Pt₃YP (P4mm) by r²SCAN -> volume per atom 17.4 A^3/atom